First-principles data

Formula	Space group	System	experiment	Method	Formation energy per atom [eV/atom]
Ba7Sb2	P4/mmm, No. 123	nonmagnetic calculation	-	r2SCAN meta-GGA	-0.7
Li4O4Si	I-42m, No. 121	-	Li4O4Si (P21/m): formation enthalpy = -543.2 kcal/mol, or -2.617 eV/atom (single crystal, 298 K)	r2SCAN meta-GGA	-2.5
rock-salt TmAs	Fm-3m	-	formation enthalpy = -72.8 kcal/mol (NaCl structure)	GGA-PBE	-1.5
Co2FeP	I-4, No. 82	-	-	r2SCAN meta-GGA	-0.3
V2MoO6	P21/c	-	-	r2SCAN+U	-2.3
bulk Janus 3R-MoSSe	-	-	-	r2SCAN+D4	-0.9
La2N	R-3m	-	-	r2SCAN meta-GGA	-1.0
CuFeS2	P1, No. 1	-	CuFeS2 (tetragonal, I-42d): formation enthalpy = -190.4 kJ/mol (298 K)	r2SCAN meta-GGA	-0.5
Cl11Rb7V2	C2/m, No. 12	-	-	r2SCAN+U	-2.0
BeCa2MoN4	I-4, No. 82	-	-	r2SCAN+rVV10	-1.1
BeCu2Os3Sc3	Imma, No. 74	-	-	r2SCAN meta-GGA	-0.4
AgCs2NbS4	I-4, No. 82	-	-	r2SCAN+rVV10	-1.2
ZnIn2Te4	I-4	-	-	HSEsol	-0.5
Bi8INi8S	P4, No. 75	-	-	GGA-PBE	-0.2
CaLa2Ag2	P4/mbm	-	-	r2SCAN meta-GGA	-0.2
AlCs2GaH4	P2_1/m, No. 11	-	-	r2SCAN meta-GGA	-0.3
BeO6P2	I4_122, No. 98	-	-	GGA-PBE	-2.2
Al2BaTe4	P4/nbm, No. 125	-	-	r2SCAN meta-GGA	-1.1
Ca3LaSb3	R3c, No. 161	-	-	GGA-PBEsol	-1.1
CrMnSb2	Pmma, No. 51	-	-	GGA-PBE	0.1
Li14Al2Si3	R-3m	-	-	GGA-PBE	-0.2
Cr3O5	P-1, No. 2	-	-	r2SCAN+U	-2.2
BiF2OTl	P2_1/m, No. 11	-	-	r2SCAN meta-GGA	-1.9
La3Mn2O14Sb3	R-3m, No. 166	-	-	r2SCAN+U	-2.6